[r2SCAN meta-GGA] interstitial H near the interface of Al2O3 on As-terminated In0.5Ga0.5As(001), 1.3 Å into the In0.5Ga0.5As from interface 2, the lower As-terminated (001) face of In0.5Ga0.5As against Al2O3, bonded to 1 As at charge +1, bonded to 1 As at charge -1, Fermi level at the VBM of In0.5Ga0.5As, against H2 molecules (remark: one site in one model; not checked against measurements): formation energy, charge state +1 = -0.46 eV
[rev-vdW-DF2] CH₂N* on Ni(111) (remark: this method missed its lab check): ΔE_form with CH₄, NH₃ and H₂ gases as the energy reference = 1.09 eV
[HSE06 (relaxed in HSE06)] F on O's site in amorphous In-Ga-Zn oxide (In:Ga:Zn = 3:1:1), at an O site originally bonded to Zn at 2.07 Å, In at 2.12 Å, In at 2.16 Å, In at 2.22 Å, Fermi level at the conduction band minimum, against ½F2 and ½O2 (remark: a learned potential made the glass; not checked against measurements; one site in one model): formation energy of the defect in the +1 charge state = -0.86 eV
[optB88-vdW//rev-vdW-DF2] C2 adsorbed on Si-terminated t-WSi₂(112) (remark: the same calculation in rev-vdW-DF2 missed its lab check): energy of formation from CH₄(g) and H₂(g) = 4.01 eV